Simulation summary

| compound | symmetry | system | functional | result |
|---|---|---|---|---|
| (VxGa1−x)2O3 (x = 0.125) | #167 | disordered solid solution | r²SCAN+U | enthalpy of mixing 8.8 meV/atom; alloy interaction parameter 0.201 eV per shared site; mass density 6.24 g/cc; unit-cell volume increase over the Vegard value 0.2 % |
| TiP-type HfP(10-11) | - | top layer a half-occupied layer of P, then P and Hf | r2SCAN | work function φ 4.5 eV |
| TbMnSi(103) | #129 | top layer Si, then Tb, Mn and Si | r2SCAN | isotropic surface stress f (tensile positive) 0.8 N/m |
| ScRhAs | P-62m | (10-10) surface, ending in half a plane of Rh over As and, on the other side, ending in half a plane of Rh over ScRhAs | r2SCAN | surface energy γ̄ (mean of top and bottom surfaces) 1.53 J/m2; average isotropic surface stress (positive = tensile) 2.3 N/m |